An ordered monolayer of the thiol C11H24S (R-SH → RS* + ½ H2, R = undecyl) on pristine Cu(111) was studied in r²SCAN+rVV10 on rev-vdW-DF2 geometries (remark: this kind of calculation missed its lab check; without the metal adatoms that real thiolates bind), where its packing density with the lowest energy per molecule (out of 3.64, 4.55 and 5.21) equals 3.64 molecules/nm².
An ordered monolayer of the phosphonic acid C4H11O3P (R-PO(OH)2 → RPO3* + H2, R = butyl) on pristine Mo(110) was studied in optB88-vdW on rev-vdW-DF2 geometries (remark: this kind of calculation missed its lab check), where its packing density with the lowest energy per molecule (out of 3.58, 4.09 and 4.77) equals 3.58 molecules/nm².
An ordered monolayer of the sulfonic acid C18H38O3S (R-SO3H → RSO3* + H*, R = octadecyl, H* on a surface anion) on bare m-HfO$_{2}$($\bar{1}$11) surface was studied in optB88-vdW on rev-vdW-DF2 geometries (remark: this kind of calculation missed its lab check), where its packing density with the lowest energy per molecule (out of 2.29 and 4.58) equals 2.29 molecules/nm².
An ordered monolayer of the thiol C12H10S (R-SH → RS* + H*, R = biphenyl-4-yl, H* on a surface anion) on pristine α-Al$_{2}$O$_{3}$(0001) was studied in BEEF-vdW on rev-vdW-DF2 geometries (remark: this kind of calculation missed its lab check), where its packing density with the lowest energy per molecule (out of 2.56, 3.41 and 5.11) equals 3.41 molecules/nm².